SCAN+rVV10 run on Mg4HgPbSe4Te2 (Cm, No. 8), -3% biaxial strain in the (010) plane finished: directionally averaged hole effective mass (harmonic mean) = 1.300 m0
PET-OMAD-S (machine-learned potential) run on La4AgAuSn4 (Cm, No. 8) finished: minimum optical phonon frequency ω_min at the Γ point (imaginary modes negative) = 39.16 cm^-1
EAM (force field) run on Ag8Al (I4/mmm, No. 139) finished: minimum optical phonon frequency ω_min at the Γ point (imaginary modes negative) = 89.49 cm^-1
r2SCAN+D3(BJ) run on C2H6N10O2 (P-1, No. 2) (remark: doubtful) finished: directionally averaged hole effective mass (harmonic mean) = 4.897 m0
SevenNet-l3i5 (machine-learned potential) run on Lu6TeO12 (R-3, No. 148), on the lattice of Bi6TeO12 finished: Hill-averaged shear modulus G_H = 25.35 GPa, isotropic Young's modulus in the Voigt–Reuss–Hill (VRH) scheme = 62.44 GPa, c11 = 61.14 GPa, c12 = 8.02 GPa, c13 = 61.25 GPa, c33 = 136.1 GPa
r2SCAN run on SrPtGe3 (I4mm, No. 107), -4.5% biaxial strain in the (001) plane finished: lattice strain Δd/d_0 of the (001) planes = 4.533 %
r2SCAN+D3(BJ)-ATM run on Pt3AgCu4 (Pmm2, No. 25), -3% uniaxial strain along [010] (remark: doubtful) finished: E_strain = 2.241 meV/atom
AM05 run on PdAuSn6 (R-3) (remark: doubtful: it includes the strain energy of another functional's geometry) finished: ΔE_f = -0.14 eV atom⁻¹
PET-OMat-S (machine-learned potential) run on PbSnCuSe3 (P2_1/m, No. 11) finished: ΔE_f = -0.35 eV atom⁻¹
HSE06 run on ordered Ba1.5Ca0.5Ag2SeTeF2 (I4mm, No. 107), +2.4% biaxial strain in the (001) plane, other dimensions held finished: theoretical smallest direct gap = 1.846 eV, E_strain = 7.844 meV/atom, direction-averaged in-plane stress σ_ip (positive for tension) = 2.323 GPa
PET-OMAD-S (machine-learned potential) run on NbTaAl (P6_3/mmc, No. 194) finished: Hill-averaged shear modulus G_H = 62.65 GPa, isotropic Young's modulus in the Voigt–Reuss–Hill (VRH) scheme = 166.8 GPa, c11 = 267.4 GPa, c12 = 156.0 GPa, c13 = 65.21 GPa, c33 = 378.8 GPa
r2SCAN run on CrFe3 (P6_3/mmc, No. 194) (remark: doubtful: it relaxed to a cell whose proportions differ from the given one's by over 8%) finished: theoretical band gap = 0.00 eV
PET-OMat-S (machine-learned potential) run on Fe7Co2 (P-3m1, No. 164), +1% biaxial strain in the (0001) plane finished: E_strain = 2.569 meV/atom, direction-averaged in-plane stress σ_ip (positive for tension) = 3.597 GPa
PET-OMAD-S (machine-learned potential) run on ordered K1.5Na0.5AuAs (Pm, No. 6) finished: Hill-averaged shear modulus G_H = 10.72 GPa, isotropic Young's modulus in the Voigt–Reuss–Hill (VRH) scheme = 27.70 GPa, Hill-averaged Poisson ratio = 0.292, longitudinal sound velocity v_l (polycrystalline) = 2.645 km/s, polycrystalline transverse sound velocity = 1.433 km/s, θ_D from the mean sound velocity = 158.3 K
vdW-DF-cx run on TiNiAgAl (F-43m, No. 216) finished: minimum optical phonon frequency ω_min at the Γ point (imaginary modes negative) = 169.7 cm^-1
WC run on PdTa2O6 (P-421m) (remark: doubtful: it includes the strain energy of another functional's geometry) finished: relative energy vs. P42/mnm ordering = 20.46 meV/atom